compound & symmetry & case & theory & magnetic moment per atom [Bohr magnetons per atom] \\
\hline
Ni3Fe & P63/mmc & (0001) surface, 8.0 Å film & LDA (VWN) & 1.15 \\
NbMoWCrN$_{2}$ & P4mm & - & HSE06 & 0.31 \\
MnSeF & P3m1 & - & r²SCAN+rVV10 & 1.33 \\
ScFeIrRh & F$\bar{4}$3m & (110) surface plane, 8.7-Å-thick slab & BEEF-vdW & 0.97 \\